compound  space group  case  method  remark  result
Hg2GePbP4  I-4  -  SevenNet-0 (machine-learned potential)  -  volume 26.0 Å³ per atom
NbMoSe4  Pm  -  LDA  doubtful: it includes the strain energy of another functional's geometry  formation energy -0.80 eV per atom
Sn3Sc2Se3Te3  C2/m  -  HSE06  doubtful: the gap is so narrow that the bands may be crossed or inverted  computed band gap 0.13 eV
Zr4Co7Ge6  Im-3m  -  r2SCAN  -  formation energy -0.56 eV per atom
Co2AlIn  P-3m1  -  MACE-MPA-0 (machine-learned potential)  without LO-TO splitting  highest zone-center phonon 331 cm⁻¹
Ag2Se3  R-3m  -  optPBE-vdW  -  volume 21.7 Å³ per atom
TiMoTaC3  P3m1  -1% uniaxial strain along [0001]  r2SCAN  -  volume 10.5 Å³ per atom
YSc2Pd3  P4/mmm  -  HSE06  doubtful: it includes the strain energy of another functional's geometry  formation energy -1.03 eV per atom
Ta4Nb5  I4/mmm  -  PBEsol  -  volume 17.6 Å³ per atom
Ba2SrHf3O9  P4/mmm  at 3 GPa  rev-vdW-DF2  -  computed smallest direct gap 4.049 eV
Co10NiPtAl4  Imm2  -  r2SCAN  -  computed band gap 0.00 eV
Ba2LaRuO6  R-3  +3% uniaxial strain along [0001]  LDA  -  magnetic moment 0.29 μB per atom